crystal, symmetry, case, method, remark, lesser of the H₂ and O₂ evolution margins in neutral water at the lowest-energy facet with the HSE06 hybrid functional [eV]
tetragonal Al2AgLiSe4(101) surface, I-4, against: water, "band alignment (HSE06, as a correction to r²SCAN+rVV10)", from the mean of two faces 0.5 eV apart, 0.67
tetragonal ZnSrBaTeO6(101) surface, P4/nmm, -, "band alignment (HSE06, as a correction to r²SCAN+rVV10)", about 1.1 eV less on a face of like energy, 0.67
trigonal WSeS(0001) surface, P-3m1, -, "band alignment (HSE06, as a correction to r²SCAN+rVV10)", about 0.4 eV less on a face of like energy, -0.24